Calculated properties

Q: What does DFT-PBEsol give for S substituting for Si at the coincidence interface of C54 TiSi2(001) with bcc Ta(110) (one solute per 1.18 nm² of interface, 6:15 commensurate surface cells, twist angle 10.7°, in-plane strains of 1.6% and 0.2% in Ta, axes chosen so that a < b < c) (remark: the same calculation in r2SCAN missed its lab check; an idealized interface, with no sites tried inside the Ta; the conductor would break within itself first)?
A: The solute-induced change in the work of separation per solute atom in the Rice-Wang model, solute on the Ta side after fracture (negative = embrittling) is -1.11 eV.

Task: estimate the DFT-PBEsol result for Cu-segregated Ru(0001)/TaN(0001) coincidence interface, with TaN in the WC prototype and Ta-terminated (one impurity atom per 1.01 nm², near-coincidence match of 16:13 surface cells, in-plane rotation 13.9°, misfit accommodated by straining TaN 2.2% and 2.2%) (remark: the same calculation in r2SCAN missed its lab check; an idealized interface, with no sites tried inside the TaN; the conductor would break within itself first).
Answer: solute-induced change in the work of separation per solute atom in the Rice-Wang model, solute on the Ru side after fracture (negative = embrittling) -0.12 eV

Q: What does DFT-PBEsol give for interstitially dissolved O at the (103)[010] symmetric tilt boundary in C11b MoSi2 (A = 0.99 nm² per solute) (remark: not checked against measurements)?
A: The solute-induced change in the work of separation per solute atom in the Rice-Wang model, lowest-energy site on either fracture surface (negative = embrittling) is -3.23 eV.

Task: estimate the DFT-PBEsol result for Cl-for-Al substitution at the Σ5 (210)[001] symmetric tilt grain boundary in RuAl of CsCl type (A = 1.19 nm² per solute) (remark: not checked against measurements).
Answer: free-surface minus interface segregation energy per solute atom (Rice-Wang, negative = embrittling), with the solute at its as-cleaved surface site -1.63 eV

Task: estimate the DFT-r2SCAN result for interstitial H at the metastable form of the Σ5 (310)[001] symmetric tilt grain boundary in θ-CuAl2 (one solute atom per 0.91 nm²) (remark: not checked against measurements; a lower structure may exist).
Answer: solute-induced change in the work of separation per solute atom in the Rice-Wang model, lowest-energy site on either fracture surface (negative = embrittling) -0.48 eV, change in work of separation per area, solute in the most favourable surface site on either side of the fracture -0.08 J m-2 and E(solute at its most stable site on either fracture surface) − E(solute on an interstitial site in bulk CuAl2) -0.75 eV

Q: What does DFT-r2SCAN give for Cl incorporated on the Si sublattice where Si-terminated CoSi2(111) meets N-terminated WC-type TaN(0001) in a coincidence lattice (one impurity atom per 0.86 nm², near-coincidence match of 7:12 surface cells, in-plane rotation 10.9°, misfit accommodated by straining TaN -2.2% and -2.2%) (remark: this method missed its lab check; an idealized interface, with no sites tried inside the TaN; a lower structure may exist; the clean interface may be only metastable; the conductor would break within itself first; the fracture surfaces are metastable)?
A: The change in Griffith work of interfacial separation per solute atom (Rice-Wang, negative if embrittling), solute on the CoSi2 fracture surface is -2.24 eV and the areal change in work of separation caused by the solute (negative if embrittling), solute on the CoSi2 fracture surface is -0.42 J m-2.

Q: What does DFT-PBEsol give for interstitial H at the coincidence interface of Si-terminated CoSi2(111) with N-terminated wurtzite AlN(000-1) (one impurity atom per 1.10 nm², near-coincidence match of 9:13 surface cells, in-plane rotation 13.9°, misfit accommodated by straining AlN 0.7% and 0.7%) (remark: the same calculation in r2SCAN missed its lab check; an idealized interface, with no sites tried inside the AlN; the conductor would break within itself first)?
A: The change in Griffith work of interfacial separation per solute atom (Rice-Wang, negative if embrittling), solute on the CoSi2 fracture surface is -0.24 eV.

Q: What does RPBE give for H segregated to the coincidence interface between Cu(111) and C-terminated 3C-SiC(-1-1-1) (one impurity atom per 0.72 nm², near-coincidence match of 13:9 surface cells, in-plane rotation 13.9°, misfit accommodated by straining SiC -1.4% and -1.4%) (remark: the same calculation in r2SCAN missed its lab check; an idealized interface, with no sites tried inside the SiC; includes a transfer of charge that parted faces wouldn't have)?
A: The change in Griffith work of interfacial separation per solute atom (Rice-Wang, negative if embrittling), solute on the SiC fracture surface is -1.91 eV.

Task: estimate the DFT-PBEsol result for C at the coincidence-lattice interface between Ir(111) and Si-terminated 3C-SiC(111) (one impurity atom per 0.77 nm², near-coincidence match of 4:3 surface cells, in-plane rotation 30°, misfit accommodated by straining SiC 1.9% and 1.9%) (remark: the same calculation in r2SCAN missed its lab check; an idealized interface, with no sites tried inside the SiC; the conductor would break within itself first).
Answer: solute-induced change in the work of separation per solute atom in the Rice-Wang model, solute on the Ir side after fracture (negative = embrittling) -1.61 eV

Task: estimate the DFT-r2SCAN result for O at the coincidence interface of Ir(111) with N-terminated WC-type TaN(0001) (one solute atom per 1.02 nm², matched at 16:13 surface cells, rotated by 13.9°, TaN strained by 2.7% and 2.7%) (remark: this method missed its lab check; an idealized interface, with no sites tried inside the TaN; the fracture surfaces are metastable; the host has moments that may be an artifact).
Answer: change in Griffith work of interfacial separation per solute atom (Rice-Wang, negative if embrittling), solute on the TaN fracture surface -3.31 eV and areal change in work of separation caused by the solute (negative if embrittling), solute on the TaN fracture surface -0.52 J m-2

Task: estimate the RPBE result for substitutional Ru on the Ni site at the Σ3 (111)[1-10] symmetric tilt grain boundary of CsCl-type NiAl (A = 0.57 nm² per solute) (remark: not checked against measurements).
Answer: solute-induced change in the work of separation per solute atom in the Rice-Wang model, lowest-energy site on either fracture surface (negative = embrittling) 0.02 eV

Q: What does RPBE give for nitrogen at the coincidence-lattice interface between the (0001) face of Ru and the (001) face of TiN (one impurity atom per 1.01 nm², near-coincidence match of 16:11 surface cells, in-plane rotation 4.3°, misfit accommodated by straining TiN 3.1% and -0.2%) (remark: the same calculation in r2SCAN missed its lab check; an idealized interface, with no sites tried inside the TiN)?
A: The change in Griffith work of interfacial separation per solute atom (Rice-Wang, negative if embrittling), solute on the TiN fracture surface is 0.17 eV.

Q: What does RPBE give for In at the Cu(111)/TaN(0001) coincidence interface with N-terminated WC-type TaN (one impurity atom per 0.66 nm², near-coincidence match of 4:3 surface cells, in-plane rotation 30°, misfit accommodated by straining TaN -0.6% and -0.6%) (remark: the same calculation in r2SCAN missed its lab check; an idealized interface, with no sites tried inside the TaN; the fracture surfaces are metastable)?
A: The solute-induced change in the work of separation per solute atom in the Rice-Wang model, solute on the Cu side after fracture (negative = embrittling) is -0.94 eV.

Task: estimate the RPBE result for W at the Mo Σ3 (112) symmetric tilt GB with [1-10] tilt axis (bcc) (A = 0.73 nm² per solute) (remark: only its sign in r2SCAN was checked against measurements).
Answer: free-surface minus interface segregation energy per solute atom (Rice-Wang, negative = embrittling), with the solute at its as-cleaved surface site 0.31 eV

Q: What does RPBE give for RuAl(110)/WC-type TaN(0001) CSL heterointerface (Ta-terminated TaN) with interstitial C (one impurity atom per 1.51 nm², near-coincidence match of 6:10 surface cells, in-plane rotation 24.7°, misfit accommodated by straining TaN 1.6% and -0.5%) (remark: the same calculation in r2SCAN missed its lab check; an idealized interface, with no sites tried inside the TaN; a lower, rearranged form isn't counted; the conductor would break within itself first)?
A: The change in Griffith work of interfacial separation per solute atom (Rice-Wang, negative if embrittling), solute on the TaN fracture surface is -0.41 eV.

Task: estimate the DFT-PBEsol result for boron solute at the Σ5 (310)[001] coincidence-site-lattice symmetric tilt boundary in bcc tungsten (A = 0.79 nm² per solute) (remark: only its sign in r2SCAN was checked against measurements).
Answer: solute-induced change in the work of separation per solute atom in the Rice-Wang model, lowest-energy site on either fracture surface (negative = embrittling) 0.54 eV

Task: estimate the DFT-PBEsol result for Mn at the coincidence interface of Rh(111) with β-Si3N4(0001) (one solute atom per 1.56 nm², matched at 25:3 surface cells, rotated by 30°, Si3N4 strained by 2% and 2%) (remark: the same calculation in r2SCAN missed its lab check; an idealized interface, with no sites tried inside the Si3N4; includes a transfer of charge that parted faces wouldn't have).
Answer: change in Griffith work of interfacial separation per solute atom (Rice-Wang, negative if embrittling), solute on the Si3N4 fracture surface 0.48 eV

Task: estimate the DFT-PBEsol result for Ga solute atom at the [001] symmetric tilt Σ5 (210) grain boundary in face-centred cubic Ag (A = 0.75 nm² per solute) (remark: only its sign in r2SCAN was checked against measurements).
Answer: solute-induced change in the work of separation per solute atom in the Rice-Wang model, lowest-energy site on either fracture surface (negative = embrittling) 0.09 eV

Q: What does RPBE give for Se solute atom at the [001] symmetric tilt Σ5 (310) grain boundary in face-centred cubic Cu (A = 0.81 nm² per solute) (remark: only its sign in r2SCAN was checked against measurements)?
A: The free-surface minus interface segregation energy per solute atom (Rice-Wang, negative = embrittling), with the solute at its as-cleaved surface site is -1.66 eV.

Task: estimate the DFT-PBEsol result for interstitial hydrogen at the coincidence boundary between NiAl(110) and the O-terminated (0001) surface of α-quartz SiO2 (one impurity atom per 1.74 nm², near-coincidence match of 15:8 surface cells, in-plane rotation 30°, misfit accommodated by straining SiO2 2.9% and 0.8%) (remark: the same calculation in r2SCAN missed its lab check; an idealized interface, with no sites tried inside the SiO2; the partner has distorted; the conductor would break within itself first; the fracture surfaces are metastable; the bare oxygen-rich face may have a lower form).
Answer: change in Griffith work of interfacial separation per solute atom (Rice-Wang, negative if embrittling), solute on the NiAl fracture surface 0.00 eV

Q: What does DFT-PBEsol give for Si substituting for Al at the coincidence interface of Al3Sc(111) with Ti-terminated TiN(111) (one solute atom per 0.87 nm², matched at 1:4 surface cells, rotated by 0°, TiN strained by -3.4% and -3.4%) (remark: the same calculation in r2SCAN missed its lab check; an idealized interface, with no sites tried inside the TiN; the conductor would break within itself first)?
A: The change in Griffith work of interfacial separation per solute atom (Rice-Wang, negative if embrittling), solute on the TiN fracture surface is 0.94 eV.

Q: What does RPBE give for rhenium at the coincidence-lattice interface of molybdenum (110) with the (0001) face of β-phase Si3N4 (one impurity atom per 1.05 nm², near-coincidence match of 15:2 surface cells, in-plane rotation 19.5°, misfit accommodated by straining Si3N4 3.6% and 1.5%) (remark: the same calculation in r2SCAN missed its lab check; an idealized interface, with no sites tried inside the Si3N4; the fracture surfaces are metastable; includes a transfer of charge that parted faces wouldn't have)?
A: The change in Griffith work of interfacial separation per solute atom (Rice-Wang, negative if embrittling), solute on the Si3N4 fracture surface is 1.57 eV.

Task: estimate the DFT-r2SCAN result for oxygen at the coincidence-lattice interface of copper (111) with the (0001) face of β-phase Si3N4 (one impurity atom per 0.50 nm², near-coincidence match of 9:1 surface cells, in-plane rotation 0°, misfit accommodated by straining Si3N4 -0.3% and -0.3%) (remark: this method missed its lab check; an idealized interface, with no sites tried inside the Si3N4; the conductor would break within itself first; the fracture surfaces are metastable).
Answer: solute-induced change in the work of separation per solute atom in the Rice-Wang model, solute on the Cu side after fracture (negative = embrittling) 0.39 eV and work of separation with solute minus that without, per area (solute on the Cu side of the fracture) 0.13 J m-2

Q: What does RPBE give for interstitial F at the tetragonal MoSi2(110)/N-terminated TiN(111) interface (one impurity atom per 0.71 nm², near-coincidence match of 4:9 surface cells, in-plane rotation 0.1°, misfit accommodated by straining TiN 0.9% and 0.6%) (remark: the same calculation in r2SCAN missed its lab check; an idealized interface, with no sites tried inside the TiN; the fracture surfaces are metastable)?
A: The change in Griffith work of interfacial separation per solute atom (Rice-Wang, negative if embrittling), solute on the MoSi2 fracture surface is -1.77 eV.

Q: What does DFT-r2SCAN give for C segregated at the Σ9 (114)[1-10] symmetric tilt grain boundary in fcc Ir (A = 1.25 nm² per solute) (remark: only its sign was checked against measurements; the parted cell's thin grains changed as it relaxed)?
A: The solute-induced change in the work of separation per solute atom in the Rice-Wang model, lowest-energy site on either fracture surface (negative = embrittling) is -0.79 eV and the change in work of separation per area, solute in the most favourable surface site on either side of the fracture is -0.10 J m-2.

Q: What does DFT-PBEsol give for In at the coincidence interface of Cu(111) with bcc Ta(110) (one impurity atom per 0.78 nm², near-coincidence match of 14:10 surface cells, in-plane rotation 10.2°, misfit accommodated by straining the tantalum 3.1% and -2.7%) (remark: the same calculation in r2SCAN missed its lab check; an idealized interface, with no sites tried inside the Ta; the conductor would break within itself first)?
A: The solute-induced change in the work of separation per solute atom in the Rice-Wang model, solute on the Ta side after fracture (negative = embrittling) is -0.40 eV.

Q: What does RPBE give for H at the (10-12)[1-210] symmetric tilt grain boundary in hcp Ru (one solute atom per 0.69 nm²) (remark: only its sign in r2SCAN was checked against measurements)?
A: The free-surface minus interface segregation energy per solute atom (Rice-Wang, negative = embrittling), with the solute at its as-cleaved surface site is -0.67 eV.

Task: estimate the DFT-PBEsol result for N at the Σ5 (001) twist grain boundary in fcc Rh (A = 0.72 nm² per solute) (remark: only its sign in r2SCAN was checked against measurements).
Answer: solute-induced change in the work of separation per solute atom in the Rice-Wang model, lowest-energy site on either fracture surface (negative = embrittling) -1.55 eV

Task: estimate the rev-vdW-DF2 result for H at the coincidence interface of Rh(111) with two sheets of graphene (solute coverage of one atom per 0.81 nm², surface unit cells matched 13:16, relative rotation 13.9°, -1.6% and -1.6% strain on graphene) (remark: the same calculation in r2SCAN missed its lab check; an idealized interface, with no sites tried inside the graphene).
Answer: Rice–Wang ΔW_sep per solute atom (solute on the graphene fracture surface, < 0 if embrittling) 1.86 eV

Q: What does DFT-PBEsol give for interstitially dissolved B at the (114)[1-10] symmetric tilt boundary in C11b WSi2 (A = 0.82 nm² per solute) (remark: not checked against measurements)?
A: The free-surface minus interface segregation energy per solute atom (Rice-Wang, negative = embrittling), with the solute at its as-cleaved surface site is -0.56 eV.

Task: estimate the RPBE+D4 result for O at the coincidence interface of Ir(111) with two sheets of graphene (solute coverage of one atom per 0.83 nm², surface unit cells matched 13:16, relative rotation 13.9°, -0.5% and -0.5% strain on graphene) (remark: the same calculation in r2SCAN missed its lab check; an idealized interface, with no sites tried inside the graphene).
Answer: solute-induced change in the work of separation per solute atom in the Rice-Wang model, solute on the Ir side after fracture (negative = embrittling) -0.33 eV

Q: What does RPBE give for oxygen at the coincidence-lattice interface of iridium (111) with the (0001) face of β-phase Si3N4 (one impurity atom per 1.60 nm², near-coincidence match of 25:3 surface cells, in-plane rotation 30°, misfit accommodated by straining Si3N4 3.2% and 3.2%) (remark: the same calculation in r2SCAN missed its lab check; an idealized interface, with no sites tried inside the Si3N4; includes a transfer of charge that parted faces wouldn't have)?
A: The change in Griffith work of interfacial separation per solute atom (Rice-Wang, negative if embrittling), solute on the Si3N4 fracture surface is 0.64 eV.